Simulation summary

## trigonal Ti3Ta3Al2C4 (P-3m1), neutral v_Ti (3-fold site), 48-atom cell, from the pure elements
MACE-MPA-0 (machine-learned potential) results
ΔEf: 4.47 eV

## tetragonal YRu2Si2 (I4/mmm), La_Y, 1 in 5
r2SCAN results
lattice parameter along the a axis: 4.183 Å
unit-cell parameter c: 9.600 Å
average nearest-neighbor distance at the 18-coordinate dopant site: 3.252 Å
ΔV_atom/V_atom: 1.445 %